DFT results

When Ir/Ir(111), single adatom at an A-type step with alternating Ir and Si edge atoms is calculated with RPBE (remark: the same calculation in r2SCAN+rVV10 missed its lab check on barriers; the added element's arrangement is assumed), the diffusion barrier for hopping along the lower step edge is 1.240 eV, the interlayer hopping barrier Ea, upper step edge → lower terrace is 0.228 eV and the Eex for descent of the step (from the upper edge) is 0.092 eV.

We ran RPBE on a single Cu adatom at an Bi-substituted B-type step of Cu(111), with every second edge atom replaced by Bi (remark: the same calculation in r2SCAN+rVV10 missed its lab check on barriers; the adatom is metastable, as it's lower once it enters or rearranges the surface; it may sink or react before it hops; the adatom is partly embedded, or the surface buckles under it; the added element's arrangement is assumed) and found that its diffusion barrier for hopping along the lower step edge is 0.271 eV.